According to r2SCAN, interstitial O in a stack of amorphous Al2O3 between Pt(111) electrodes (3.9 Å inside the electrode from interface 1, 9.9×10¹³ per cm²) (remark: one site in one model) has a d_min of the O atom (bond to Pt) of 1.98 Å and a Bader charge of the O atom of -0.81 e.